Computed values

[r²SCAN] Li₃YS₃ (R3̄): VB1–VB2 splitting = 0.05 eV
[r²SCAN+rVV10] Sr₂MgTe₃ (Pnma): VB1–VB2 splitting = 0.00 eV
[r²SCAN+rVV10] C₂H₄N₈O₆ (P1̄): VB1–VB2 splitting = 0.03 eV
[r²SCAN] Na₄(AsO₄)(OH) (Pnma): VB1–VB2 splitting = 0.00 eV
[r²SCAN+rVV10] SrGeF₄ (P4/nmm): VB1–VB2 splitting = 0.00 eV
[r²SCAN] Sr₆CaSn(BO₃)₆ (R3̄): VB1–VB2 splitting = 0.00 eV
[r²SCAN+rVV10] C₇H₅Br₂NS (P2₁/c): VB1–VB2 splitting = 0.00 eV
[r²SCAN] bismuth orthoniobate (BiNbO₄) (I4₁/a): VB1–VB2 splitting = 0.00 eV